Co$_{2}$Ge$_{3}$ (cobalt germanide) (C2/c, No. 15) by MACE-MPA-0 (machine-learned potential) -> cell volume per atom 15 Å³ per atom